We ran r²SCAN+rVV10 on TiPbO₃ (R3̄, rhombohedral) and found that its mean vibrational wavenumber of the Pb sublattice is 92 cm-1, its mean vibrational wavenumber of the Ti sublattice is 291 cm-1 and its mean vibrational wavenumber of the O sublattice is 414 cm-1.

We ran r²SCAN+rVV10 on Al₂SrTe₄ (I422, tetragonal) (at 600 K) and found that its single-grain lattice thermal conductivity κl (a axis, 100 nm grain) is 0.47 W/(m·K), its grain-interior phonon thermal conductivity parallel to b at 100 nm grain size is 0.47 W/(m·K) and its lattice thermal conductivity κL of an individual 100 nm crystallite along the c axis is 1.3 W/(m·K).

We ran r2SCAN on Zn₂Ba₂As₂O (C2/m, monoclinic) and found that its ω_max is 458 cm-1, its highest zone-centre LO frequency is 458 cm-1, its ⟨ωph⟩ is 147 cm-1, its equivalent Debye temperature for the first phonon frequency moment is 281 K, its widest phononic band gap is 95 cm-1 and its zero-point vibrational energy is 27.2 meV/atom.

When MnIn2Zr2S6 (C2/m) is calculated with r²SCAN and PBEsol+U, the strongest IR peak position is 163 cm-1, the band strength A of the most intense IR absorption is 2379 km/mol, the total integrated IR intensity is 8276 km/mol and the maximum polar LO phonon wavenumber is 332 cm-1.

When PbMnO(BO3) (Pnma) is calculated with r²SCAN+U, the cv at 298 K is 0.359 J/g·K.

When Ni₄TiZr₂Sb₄ (I4̄2m, tetragonal) is calculated with r2SCAN, the maximum longitudinal piezoelectric stress coefficient is 0.14 C/m2, the longitudinal d_max is 1.1 pC/N, the largest piezoelectric shear constant d is 2.2 pC/N, the unsigned hydrostatic piezo coefficient dh is 0.0 pC/N, the highest longitudinal piezoelectric coefficient g is 5.5 mV m/N and the maximum k_t² is 0.0 %.

We ran r2SCAN on Zr₃Ba₂O₈ (C2/m, monoclinic) and found that its strongest IR peak position is 282 cm-1, its band strength A of the most intense IR absorption is 2849 km/mol, its total integrated IR intensity is 12807 km/mol and its maximum polar LO phonon wavenumber is 649 cm-1.

When holes in Ge(TeO3)2 (P21/c) is calculated with r²SCAN + SOC, the S (300 K, doping 1e+18 cm⁻³) is 661 μV K⁻¹, the S (300 K, doping 1e+19 cm⁻³) is 463 μV K⁻¹, the S (300 K, doping 1e+20 cm⁻³) is 268 μV K⁻¹ and the S (300 K, doping 1e+21 cm⁻³) is 104 μV K⁻¹.